formula	case	theory	remark	result
the reaction HCl* → Cl* + H* on Mo(110) precovered with 8.0 N per nm²	1.12 nm² cell	harmonic transition-state theory on optB88-vdW//rev-vdW-DF2	the same calculation in rev-vdW-DF2 missed its lab check on clean surfaces' barriers; an adsorbed state may be short-lived	log10 of the forward rate constant in s⁻¹ at 200 °C 5.8; log10 of the forward rate constant in s⁻¹ at 300 °C 6.9; log10 of the forward rate constant in s⁻¹ at 400 °C 7.7
dissociation of adsorbed CH₃CH₂C(O)CHCCHC into adsorbed CH₃CHC(O)CHCCHC and H on Ru(0001)	-	harmonic transition-state theory on optB88-vdW//rev-vdW-DF2	the same calculation in rev-vdW-DF2 missed its lab check on barriers	log10 of the forward rate constant in s⁻¹ at 200 °C 9.0; log10 of the forward rate constant in s⁻¹ at 300 °C 9.7; log10 of the forward rate constant in s⁻¹ at 400 °C 10.2; log10 of the reverse rate constant in s⁻¹ at 300 °C, per site at unit coverages 7.9